Q: What does r2SCAN+rVV10 give for PuI2Cl6 (C2/c)?
A: The volume is 34.0 Å³ per atom.

Task: estimate the r2SCAN+rVV10 result for BiCsSe2 (R-3m).
Answer: volume 33.5 Å³ per atom

Task: estimate the r2SCAN meta-GGA result for V13Ti3 (Amm2).
Answer: volume 14.5 Å³ per atom

Task: estimate the r2SCAN+rVV10 result for C8H32N4O16P4 (P-1).
Answer: volume 8.5 Å³ per atom